1. NbCo4Cu [F-43m]: r²SCAN ε1 at 633 nm -1.8, ε″(633 nm) 27
2. Y2AlSn2 [Immm]: r²SCAN ε1 at 633 nm 2.7, ε″(633 nm) 16
3. NiCrCl6 [P-31m]: r²SCAN+U+rVV10 ε1 at 633 nm 3.5, ε″(633 nm) 0.62
4. MgNi2Al [Fm-3m]: r²SCAN ε1 at 633 nm -3.4, ε″(633 nm) 10
5. filled skutterudite NdOs4As12: r²SCAN ε1 at 633 nm 17, ε″(633 nm) 14
6. antiperovskite Mn3InN [Pm-3m]: r²SCAN ε1 at 633 nm 2.0, ε″(633 nm) 14
7. ZrCu3Al2 [P6/mmm]: r²SCAN ε1 at 633 nm -2.4, ε″(633 nm) 13
8. CaLa3Ir2 [Ibam]: r²SCAN ε1 at 633 nm -0.86, ε″(633 nm) 11
9. Mn2Pt8P [P4/mmm]: r²SCAN ε1 at 633 nm -3.5, ε″(633 nm) 28
10. LaRh2IrB [P4/mmm]: r²SCAN ε1 at 633 nm 8.1, ε″(633 nm) 22
11. Y6MgRh2 [Immm]: r²SCAN ε1 at 633 nm -3.0, ε″(633 nm) 23
12. PdAu8Al2 [C2/m]: r²SCAN ε1 at 633 nm -12, ε″(633 nm) 12
13. HoPdGa2 [Cmcm]: r²SCAN ε1 at 633 nm -1.8, ε″(633 nm) 18
14. Ta2RhPd [I4/mmm]: r²SCAN ε1 at 633 nm -7.8, ε″(633 nm) 29
15. Sr2Mg2Ag15 [R-3m]: r²SCAN ε1 at 633 nm -17, ε″(633 nm) 4.4
16. Y3Ni6Sn5 [Immm]: r²SCAN ε1 at 633 nm -0.57, ε″(633 nm) 14